First-principles data

With r2SCAN meta-GGA, we obtain for Pt3Ag7 [C2/m] an electronic density of states near the Fermi level (within about 0.2 eV) of 0.328 states/eV per atom.